lithium manganese chromium oxide Li3Mn3CrO8 in C2/m, no. 12
functional: r2SCAN+U
calculated least direct gap: 0.88 eV